r2SCAN gives a-Zr0.91Ta0.09Ox (remark: a learned potential made the glass) an ε(0) of 26.533.
r2SCAN gives a-In0.47Zn0.3W0.14Sn0.09Ox (remark: a learned potential made the glass) an ε(0) of 17.240.